DFT results

Calculations on the complex formed by substitutional Sb and substitutional Te (SbSi–TeSi) in diamond cubic silicon (Fd-3m) (net spin moment: 0 μB for charge +1, 1 μB for charge 0) with HISS (remark: it has rearranged away from the named sites; depends on the cell's size; this method missed its lab check) yield a transition level above valence band (+1/0) of 1.35 eV and a transition level below conduction band (+1/0) of 0.07 eV.

Calculations on the complex formed by a Ge dopant on a Si site and a C vacancy (GeSi–VC) in 4H-silicon carbide (P6$_3$mc) (Si_h–C_k site pair, total magnetization 0 μ_B (q = +2) and 1 μ_B (q = +1)) with r2SCAN meta-GGA (remark: this method missed its lab check) yield a transition level above valence band (+2/+1) of 1.19 eV and a transition level below conduction band (+2/+1) of 1.42 eV.

With HSE06 hybrid DFT, we obtain for the complex formed by a N dopant on an O site and a Zn dopant on a Sn site (NO–ZnSn) in rutile tin dioxide (lowest-energy configuration for each charge state) (remark: not checked against measurements) a transition level above valence band (+2/0) of 2.23 eV, a pressure coefficient of the transition level's height above the valence band (+2/0) of -9 meV/GPa and a pressure coefficient of the transition level's depth below the conduction band (+2/0) of 64 meV/GPa.

Calculations on an extra Ni atom in amorphous Al2SiO5 (mean over cells' lowest sites) with PBEsol on r²SCAN geometries (remark: not checked against measurements; a learned potential made the glass; inside a band) yield a transition level above valence band (+3/+2) of -0.76 eV.

With HSE06 hybrid DFT, we obtain for O interstitial in 2:1:2 (In:Ga:Zn) amorphous In-Ga-Zn oxide (where the defect of charge 0 is a peroxide species, first O coordinated to Ga at 1.88 Å and In at 2.24 Å, second to In at 2.19 and 2.24 Å) (remark: a learned potential made the glass; not checked against measurements, and a related check on crystals missed; one site in one model; includes a lasting rearrangement of the glass) a transition level above valence band (0/-2) of 1.45 eV.

With HSE06 hybrid DFT, we obtain for Fe_ad on free-standing ML 2H-MoTe$_2$ (remark: the defect holds the carrier little better than the perfect sheet does; the same atoms are lower as another defect; a charge is only barely stable; such values missed their lab check) a transition level above valence band (0/-1) of 1.47 eV, a transition level below conduction band (0/-1) of 0.10 eV and a transition level relative to the vacuum level (0/-1) of -3.75 eV.

Calculations on a Ti interstitial (Ti$_{\mathrm{i}}$) in ordered Ga$_{0.75}$Al$_{0.25}$P (P-43m) (alloy with an ordered atomic arrangement) with HSE06 hybrid DFT (remark: a lower state may be missing; less sure for a partly filled d or f shell; this method missed its lab check) yield a transition level above valence band (+2/+1) of 0.78 eV, a transition level below conduction band (+2/+1) of 1.51 eV, a transition level above valence band (+1/0) of 2.11 eV and a transition level below conduction band (+1/0) of 0.18 eV.

Calculations on Hf on Pb's site in rock-salt PbSe (Fm-3m) with r²SCAN+rVV10 with HSE06 band edges + a hydrogenic model with r²SCAN's band mass (remark: spin-orbit coupling matters here, and is left out; less sure for a partly filled d or f shell; this method missed its lab check) yield a transition level above valence band (+2/+1) of 0.72 eV, a transition level below conduction band (+2/+1) of 0.00 eV, a transition level above valence band (+1/0) of 0.72 eV and a transition level below conduction band (+1/0) of 0.00 eV.

With DD-RSH-CAM, we obtain for a Ru interstitial (Ru$_{\mathrm{i}}$) in cubic lanthanum oxide (remark: a lower state may be missing; less sure for a partly filled d or f shell; r2SCAN misplaces the host's 4f levels; the host's gap may be too wide; this method missed its lab check) a transition level above valence band (+4/+3) of 2.00 eV, a transition level below conduction band (+4/+3) of 4.22 eV, a transition level above valence band (+3/+2) of 2.80 eV, a transition level below conduction band (+3/+2) of 3.41 eV, a transition level above valence band (+2/+1) of 4.24 eV and a transition level below conduction band (+2/+1) of 1.98 eV.

With rev-vdW-DF2, we obtain for Ta on W's site in free-standing monolayer WS2 (2H) under 2% biaxial compression (remark: depends on the cell's size; a carrier spreads over the cell; such values missed their lab check) a transition level above valence band (0/-1) of 0.49 eV, a transition level below conduction band (0/-1) of 1.38 eV and a transition level relative to the vacuum level (0/-1) of -5.35 eV.

Calculations on a Mo interstitial (Mo$_{\mathrm{i}}$) in ordered AlSb$_{0.5}$As$_{0.5}$ (P-4m2) (alloy with an ordered atomic arrangement) with DD-RSH-CAM (remark: a lower state may be missing; spin-orbit coupling matters here, and is left out; less sure for a partly filled d or f shell; a charge may not be stable; this method missed its lab check) yield a transition level above valence band (+2/+1) of 0.22 eV and a transition level below conduction band (+2/+1) of 1.20 eV.

Calculations on a C dopant on a Cd site (CCd) in ordered Mg$_{0.75}$Cd$_{0.25}$Te (P-43m) (alloy with an ordered atomic arrangement) with HSE06 hybrid DFT (remark: spin-orbit coupling matters here, and is left out; the host's gap may be too narrow) yield a transition level above valence band (+2/+1) of 0.63 eV, a transition level below conduction band (+2/+1) of 2.12 eV, a transition level above valence band (+1/0) of 1.02 eV, a transition level below conduction band (+1/0) of 1.73 eV, a transition level above valence band (0/-1) of 2.14 eV and a transition level below conduction band (0/-1) of 0.61 eV.

Calculations on a vanadium interstitial in diamond-cubic germanium (lowest-energy configuration for each charge state) with DD-r²SCAN yield a transition level above valence band (+2/+1) of 0.30 eV, a pressure coefficient of the transition level's height above the valence band (+2/+1) of -13 meV/GPa and a pressure coefficient of the transition level's depth below the conduction band (+2/+1) of 61 meV/GPa.

Calculations on a Rh dopant on an In site (RhIn) in cubic indium phosphide (F-43m) (net spin moment: 0 μB for charge +2, 1 μB for charge +1) with HISS (remark: this method missed its lab check) yield a transition level above valence band (+2/+1) of 0.13 eV and a transition level below conduction band (+2/+1) of 1.60 eV.

Calculations on a H interstitial (H$_{\mathrm{i}}$) in zincblende zinc sulfide (F-43m) (net spin moment: 0 μB for charge +1, 1 μB for charge 0) with r2SCAN meta-GGA (remark: one charge is never the lowest (negative U); this method missed its lab check) yield a transition level above valence band (+1/0) of 2.16 eV and a transition level below conduction band (+1/0) of 0.55 eV.

With HSE06 hybrid DFT, we obtain for a C dopant on an O site (CO) in sapphire (alumina) (net spin moment: 2 μB for charge 0, 1 μB for charge -1) a transition level above valence band (0/-1) of 3.74 eV and a transition level below conduction band (0/-1) of 4.37 eV.

With HSE06 hybrid DFT, we obtain for a P dopant on a Se site (PSe) in sphalerite zinc selenide (net spin moment: 1 μB for charge 0, 0 μB for charge -1) a transition level above valence band (0/-1) of 0.35 eV and a transition level below conduction band (0/-1) of 2.07 eV. Experiment gives ZnSe (F-43m) a defect level above the valence band of 85 meV (for P, acceptor) and a defect level above the valence band of 500 meV, or 0.5 eV (for P, acceptor, deeper of two listed levels).

Calculations on the complex formed by a Si vacancy and a H interstitial (V$_{\mathrm{Si}}$–H$_{\mathrm{i}}$) in β-silicon nitride (P6$_3$/m) (total magnetic moment 0 μB for q = +1 and 1 μB for q = 0, metastable configuration at q = 0) with r2SCAN meta-GGA (remark: the same atoms are lower as another defect; the spin is unsure; this method missed its lab check) yield a transition level above valence band (+1/0) of 0.99 eV and a transition level below conduction band (+1/0) of 4.00 eV.

Calculations on a Re dopant on a Ga site (ReGa) in corundum-type gallium oxide with r²SCAN with HSE06 band edges (remark: spin-orbit coupling matters here, and is left out; less sure for a partly filled d or f shell; the host's gap may be too narrow) yield a transition level above valence band (+3/+2) of 1.81 eV, a transition level below conduction band (+3/+2) of 2.83 eV, a transition level above valence band (+2/+1) of 2.29 eV and a transition level below conduction band (+2/+1) of 2.35 eV.

Calculations on a Ni dopant on an As site (NiAs) in alpha-arsenic triselenide (4e site, 3-fold Se coordination, ⟨d⟩ = 2.42 Å) with r²SCAN+rVV10 with HSE06 band edges (remark: less sure for a partly filled d or f shell; a charge may not be stable; this method missed its lab check) yield a transition level above valence band (-1/-3) of 1.90 eV and a transition level below conduction band (-1/-3) of 0.10 eV.

Calculations on a Cu dopant on a Ga site (CuGa) in zincblende gallium phosphide (net spin moment: 1 μB for charge -1, 0 μB for charge -2) with r2SCAN meta-GGA (remark: this method missed its lab check) yield a transition level above valence band (-1/-2) of 0.66 eV and a transition level below conduction band (-1/-2) of 1.19 eV.

With HSE06 hybrid DFT, we obtain for the complex formed by a Mg dopant on a B site and a Si dopant on a B site (MgB–SiB) in c-boron nitride (lowest-energy configuration for each charge state) (remark: not checked against measurements) a transition level above valence band (+1/0) of 0.11 eV, a pressure coefficient of the transition level's height above the valence band (+1/0) of 0 meV/GPa and a pressure coefficient of the transition level's depth below the conduction band (+1/0) of 3 meV/GPa.

With HSE06 hybrid DFT, we obtain for interstitial F in ferroelectric LiNbO3 (R3c) (remark: a lower state may be missing; the guest may have taken a host atom's site; the host's gap is unsure; this method missed its lab check) a transition level above valence band (+1/-1) of 2.62 eV and a transition level below conduction band (+1/-1) of 2.51 eV.

Calculations on an Ir dopant on a Zn site (IrZn) in ordered Mg$_{0.5}$Zn$_{0.5}$Se (P-4m2) (alloy with an ordered atomic arrangement) with r²SCAN+rVV10 with HSE06 band edges (remark: spin-orbit coupling matters here, and is left out; less sure for a partly filled d or f shell; the host's gap may be too narrow) yield a transition level above valence band (+2/+1) of 0.39 eV, a transition level below conduction band (+2/+1) of 2.55 eV, a transition level above valence band (+1/0) of 1.06 eV, a transition level below conduction band (+1/0) of 1.88 eV, a transition level above valence band (0/-1) of 2.39 eV and a transition level below conduction band (0/-1) of 0.55 eV.

Calculations on the complex formed by a W dopant on a Hf site and a H interstitial (W$_{\mathrm{Hf}}$–H$_{\mathrm{i}}$) in ordered Hf$_{0.5}$Zr$_{0.5}$O$_2$ (Pc) (total magnetic moment 2 μB for q = +1 and 1 μB for q = 0, metastable configuration at q = +1) with HISS (remark: this method missed its lab check) yield a transition level above valence band (+1/0) of 4.48 eV and a transition level below conduction band (+1/0) of 2.01 eV.

With DD-r²SCAN, we obtain for As on N's site in wurtzite AlN (P63mc) (net spin 1 μB at charge +3 and 2 μB at charge +2) (remark: the spin is unsure) a transition level above valence band (+3/+2) of 0.76 eV and a transition level below conduction band (+3/+2) of 5.88 eV.

Calculations on a Se dopant on an O site (SeO) in tetragonal germanium dioxide with DD-RSH-CAM (remark: the host's gap may be too wide) yield a transition level above valence band (+1/0) of 2.72 eV and a transition level below conduction band (+1/0) of 2.47 eV.

Calculations on interstitial Pt in HfSiO4 (I41/amd) with HSE06 hybrid DFT (remark: a lower state may be missing; spin-orbit coupling matters here, and is left out; less sure for a partly filled d or f shell; a charge may not be stable; the host's gap may be too narrow; this method missed its lab check) yield a transition level above valence band (+4/+3) of 1.34 eV, a transition level below conduction band (+4/+3) of 5.91 eV, a transition level above valence band (+3/+2) of 1.51 eV, a transition level below conduction band (+3/+2) of 5.74 eV, a transition level above valence band (+2/+1) of 3.00 eV and a transition level below conduction band (+2/+1) of 4.25 eV.

With HSE06 hybrid DFT, we obtain for a N dopant on an O site (NO) in ferroelectric orthorhombic hafnium oxide (4-fold Hf-coordinated O site, mean distance 2.18 Å, total magnetic moment 1 μB for q = 0 and 0 μB for q = -1, metastable configuration for q = 0) a transition level above valence band (0/-1) of 1.59 eV and a transition level below conduction band (0/-1) of 4.49 eV.

Calculations on an O antisite on the N site (ON) in sinoite (disilicon dinitride oxide) (net spin moment: 1 μB for charge -2, 0 μB for charge -3) with HISS (remark: one charge is never the lowest (negative U); this method missed its lab check) yield a transition level above valence band (-2/-3) of 6.64 eV and a transition level below conduction band (-2/-3) of 0.79 eV.

Calculations on Cl_ad on free-standing ML BiOCl with r²SCAN+rVV10 + SOC (remark: such values missed their lab check) yield a transition level above valence band (0/-1) of 0.90 eV, a transition level below conduction band (0/-1) of 1.95 eV, a transition level relative to the vacuum level (0/-1) of -6.84 eV, a transition level above valence band (-1/-2) of 3.43 eV, a transition level below conduction band (-1/-2) of -0.58 eV and a transition level relative to the vacuum level (-1/-2) of -4.31 eV.

Calculations on a Ce dopant on a Ga site (CeGa) in ordered Ga$_{0.25}$Al$_{0.75}$P (P-43m) (alloy with an ordered atomic arrangement) with DD-RSH-CAM (remark: less sure for a partly filled d or f shell; a charge may not be stable; not checked against measurements) yield a transition level above valence band (+1/0) of 0.04 eV and a transition level below conduction band (+1/0) of 2.42 eV.